Computed values

B-substituted m-phase ZrO2 (P21/c) with a B cation fraction of 12.5% and a compensating O-vacancy fraction of 3.12%, no applied stress, one SQS realization with cell contents Zr28B4O62 | r2SCAN+rVV10 | mean Z* of B: 2.59 e | mean Z* of Zr: 5.20 e | mean Z* of O: -2.52 e
tetragonal (P42/nmc) ZrO2 with B on 6.25% of the cation sites and compensating vacancies on 1.56% of the O sites, stress-free, one quasi-random Zr30B2O63 cell | r2SCAN+rVV10 (remark: the tetragonal cell is distorted, and is tetragonal only on average) | mean Z* of B: 2.61 e | mean Z* of Zr: 5.38 e | mean Z* of O: -2.64 e